DFT results

AuPt₂Hf₃ in P4/mmm by HSE06 (remark: without LO-TO splitting) → maximum zone-center phonon frequency (no LO-TO splitting) 144 cm-1
GaCoOsTi in F4̄3m, with the lattice vectors of TiFeCoGa by PBEsol (remark: without LO-TO splitting) → maximum zone-center phonon frequency (no LO-TO splitting) 313 cm-1
ZrAg₂P₂ in P3̄m1 by HSE12s+SOC (remark: without LO-TO splitting) → maximum zone-center phonon frequency (no LO-TO splitting) 296 cm-1
Mo₃Co in Immm, ε_[001] = -0.5%, uniaxial by r²SCAN (remark: without LO-TO splitting) → maximum zone-center phonon frequency (no LO-TO splitting) 261 cm-1
Al₄BP₅ in I4̄m2 by PBEsol (remark: without LO-TO splitting) → maximum zone-center phonon frequency (no LO-TO splitting) 620 cm-1
BiZr₂NaTe₂ in R3̄m by HISS (remark: without LO-TO splitting) → maximum zone-center phonon frequency (no LO-TO splitting) 202 cm-1
Ga3AlPAs3 in Pmm2, -1.5% biaxial strain in the (001) plane by r²SCAN (remark: without LO-TO splitting) → maximum zone-center phonon frequency (no LO-TO splitting) 429 cm-1
CuLa₃Ge₃ in Imm2, biaxially strained by -2% in the (001) plane by PBEsol (remark: without LO-TO splitting) → maximum zone-center phonon frequency (no LO-TO splitting) 250 cm-1